DFT results

[DFT-r2SCAN] Sr3Ga2As2S2 [R-3m]: density = 4.41 g/cm³, energy above competing phases = 18 meV/atom, cohesive energy = 4.04 eV/atom
[r2SCAN+rVV10] CsSr5N10 [P4/mmm]: density = 4.18 g/cm³, energy above competing phases = 45 meV/atom, cohesive energy = 4.29 eV/atom, states at Fermi level = 0.18 per eV per atom
[DFT-r2SCAN] spinel cadmium aluminate: density = 5.21 g/cm³, cohesive energy = 5.50 eV/atom
[r2SCAN+rVV10] lanthanum (La) [I-43m]: density = 6.54 g/cm³, energy above competing phases = 102 meV/atom, cohesive energy = 4.13 eV/atom, states at Fermi level = 1.58 per eV per atom; vs expt.: La (P63/mmc): density = 6.145 g/cm³ (at STP), cohesive energy = 4.47 eV per atom (0 K)
[r2SCAN+rVV10] KHf4Si6Te2 [Cmmm]: density = 7.60 g/cm³, energy above competing phases = 31 meV/atom, cohesive energy = 5.48 eV/atom, states at Fermi level = 0.24 per eV per atom
[rev-vdW-DF2] BaH2S4 [P21]: density = 3.12 g/cm³, energy above competing phases = 29 meV/atom
[r2SCAN+D4] Bi3Se4 [R-3m]: density = 7.62 g/cm³, energy above competing phases = 78 meV/atom, states at Fermi level = 0.38 per eV per atom
[DFT-r2SCAN] LiAgMgZn3Al2O8 [P2]: density = 4.63 g/cm³, energy above competing phases = 80 meV/atom, cohesive energy = 4.71 eV/atom
[DFT-r2SCAN] Ti4GaAs [P-6m2]: density = 5.95 g/cm³, energy above competing phases = 84 meV/atom, cohesive energy = 4.69 eV/atom, states at Fermi level = 0.11 per eV per atom
[DFT-r2SCAN] ZrOsB [P-62m]: density = 12.07 g/cm³, cohesive energy = 7.36 eV/atom, states at Fermi level = 0.248 per eV per atom
[DFT-r2SCAN] ScNi4Ge [Cmmm]: density = 7.53 g/cm³, energy above competing phases = 7 meV/atom, cohesive energy = 4.87 eV/atom, states at Fermi level = 0.67 per eV per atom
[r2SCAN+D4] lithium zirconium nitride (Li2ZrN2) [P-3m1]: density = 4.41 g/cm³, energy above competing phases = -117 meV/atom
[DFT-r2SCAN] Y2HfGeN2 [P63/mmc]: density = 7.82 g/cm³, energy above competing phases = 172 meV/atom, cohesive energy = 6.15 eV/atom, states at Fermi level = 0.31 per eV per atom
[DFT-r2SCAN] KBeB3O6 [C2221]: density = 2.28 g/cm³, energy above competing phases = 89 meV/atom, cohesive energy = 6.23 eV/atom
[DFT (LDA)] rock salt barium monoxide: density = 6.35 g/cm³, energy above competing phases = 9 meV/atom; vs expt.: density = 5.992 g/cm³ (rock salt, 298 K, X-ray density)
[DFT-r2SCAN] La4IrCu2Si3HI [P3m1]: density = 6.75 g/cm³, energy above competing phases = 41 meV/atom, cohesive energy = 4.90 eV/atom, states at Fermi level = 0.47 per eV per atom
[r2SCAN+rVV10] Lu3MgAs3Te [P4/nmm]: density = 7.95 g/cm³, energy above competing phases = 32 meV/atom, cohesive energy = 4.91 eV/atom, states at Fermi level = 0.07 per eV per atom
[DFT-HSE06] BiMg8RhSn14O40 [P1]: density = 5.63 g/cm³
[DFT-r2SCAN] NaInS2 [R-3m]: density = 3.99 g/cm³, energy above competing phases = -72 meV/atom, cohesive energy = 3.45 eV/atom
[r2SCAN+U] Cs2NaCrF6 [Fm-3m]: density = 4.61 g/cm³, energy above competing phases = -37 meV/atom
[DFT-r2SCAN] YWN3 [R-3c], NM calculation: density = 8.80 g/cm³, cohesive energy = 6.41 eV/atom, states at Fermi level = 0.014 per eV per atom
[r2SCAN+rVV10] MgCdGe2As4 [I-4]: density = 4.90 g/cm³, energy above competing phases = 6 meV/atom, cohesive energy = 3.18 eV/atom
[r2SCAN+rVV10] Li2BaTiSe4 [I-42m]: density = 4.13 g/cm³, energy above competing phases = 34 meV/atom, cohesive energy = 4.25 eV/atom
[r2SCAN+rVV10] BGSe (BaGa4Se7) [Pc]: density = 5.12 g/cm³, energy above competing phases = 2 meV/atom, cohesive energy = 3.80 eV/atom